DFT results

r2SCAN run on Ir3Zr2Mg2 [#166] finished: electrons per atom (filled shells, Zr 4d) = 3.1, band centre from the Fermi level (filled shells, Zr 4d) = -2.91 eV, electrons per atom (filled shells, Ir 5d) = 8.2, band centre from the Fermi level (filled shells, Ir 5d) = -2.75 eV
r2SCAN run on In3Zn4AgBa2 [#115] finished: energy of formation = -0.3 eV per atom
r2SCAN run on AlPt7Si2 [#139] finished: elastic constant (C11) = 320 GPa, elastic constant (C12) = 212 GPa, elastic constant (C13) = 180 GPa, elastic constant (C33) = 333 GPa, elastic constant (C44) = 69.8 GPa, elastic constant (C66) = 136 GPa
r2SCAN run on Al3CuNi6 [#11] finished: nearest neighbours (Ni–Al) = 2.40 Å, nearest neighbours (Ni–Cu) = 2.44 Å, nearest neighbours (Ni–Ni) = 2.45 Å
r2SCAN run on Sn4NiCoLa2 [#38] finished: mean Bader basin volume (La) = 23.9 Å³, mean Bader basin volume (Co) = 16.8 Å³, mean Bader basin volume (Ni) = 16.7 Å³, mean Bader basin volume (Sn) = 27.2 Å³
r²SCAN+U shifted to the HSE06 gap run on IrCoCa2O6 [#14] finished: refractive index at 589 nm (along b) = 2.56, refractive index at 589 nm (nearly perpendicular to the bc plane) = 2.40, refractive index at 589 nm (at 8° from c) = 2.49
r2SCAN run on Au2YSi [#62] finished: reflectance (450 nm) = 53 %, reflectance (550 nm) = 52 %, reflectance (633 nm) = 51 %, reflectance (650 nm) = 51 %
r2SCAN run on SnIn3Ba [#44] finished: elastic constant (C44) = 20.9 GPa, elastic constant (C55) = 24.8 GPa, elastic constant (C66) = 14.4 GPa
r²SCAN+rVV10 run on SiAs4Te7 [#164] finished: hole mass (in the ab plane) = 0.24 m_e, hole mass (along c) = 0.21 m_e
HSE06 run on K2(N3)Cl [P4/mbm] finished: calculated band gap = 5.1 eV
r2SCAN run on La2Ni4RhGe3 [P-4m2] (remark: metallic, and in good metals electrons carry most of the heat) finished: bulk over shear modulus = 3.53, longitudinal sound speed = 4.63 km/s, transverse sound speed = 2.10 km/s, mean sound speed = 2.37 km/s, Debye temperature = 275 K, minimum lattice thermal conductivity = 0.74 W/(m K)
r²SCAN+SOC run on AgRb3Cs4F8 [#12] finished: valence spin splitting = 0.00 meV, valence spin splitting coefficient α = 0.00 eV Å, conduction spin splitting = 0.00 meV, conduction spin splitting coefficient α = 0.00 eV Å
r2SCAN run on ScNi15Al4 [P4/mmm] finished: nearest neighbours (Ni–Ni) = 2.47 Å, nearest neighbours (Ni–Al) = 2.48 Å, nearest neighbours (Sc–Ni) = 2.52 Å
r2SCAN run on ordered Cs0.5Na0.5H [#129] finished: energy above hull = 2 meV/atom, cohesive energy = 1.88 eV/atom, density = 2.91 g/cm³
r2SCAN run on Al2Cu3Y [#191] finished: volume = 16 Å³ per atom
r2SCAN run on Be2TlF5 [#15] finished: distance to the next valence band = 0.00 eV